Ru (P63/mmc), cleavage through a sheet of Ca on Ru sites in the (0001) plane, 3.95 Ca per nm² or 1 per 4 primitive cells of the plane, neutral cell, cut between atomic planes 2.13 Å apart / PBEsol on rescaled r²SCAN geometries (remark: the same calculation in r2SCAN missed its lab check) / segregation energy per Ca atom from the bulk to the relaxed fracture surface (negative for an embrittler) -3.66 eV / relative shift of the relaxed separation work from the pure-crystal value -38.1 %